DFT results

Within PBEsol+SOC, NiPtF6 (R-3, #148) (remark: doubtful: it includes the strain energy of another functional's geometry) is found to have an alloy formation enthalpy from the R-3c parent compounds PtF3 and NiF3 of -148.9 meV atom⁻¹.